rVV10 predicts that C10H14O4Pt (space group P-1) (P = 6 GPa) (remark: doubtful) has a me* of 1.93 m_0.
HLE16 predicts that RuLa2LiO6 (space group C2/m) (-3.6% equibiaxial strain in (001)) has a calculated band-gap energy of 1.0 eV.
r2SCAN+D3(BJ) gives carbon ditelluride (space group Pbcn) a volume per atom of 35 Å3/atom.
PET-OMat-S (machine-learned potential) predicts that MoCoGaC (space group P-6m2) (remark: without LO-TO splitting) has a maximum zone-center phonon frequency (no LO-TO splitting) of 585 cm-1.